- reaction Mo((CH3)3CN)2(N(CH3)2)2* → Mo(CH3C(CH2)(CH3)N)((CH3)3CN)(N(CH3)2)2* + H* on Mo(110) precovered with 11.4 Si per nm², periodic surface cell of 1.75 square nanometres: rev-vdW-DF2 carbon-hydrogen distance in the activated complex (bond being broken) 1.38 Å, abs(ν_imag) at the TS, rigid slab 1284 cm⁻¹, Q_ads^TS (Bader, net) -2.31 e, E_ZPE(TS) − E_ZPE(IS) -0.21 eV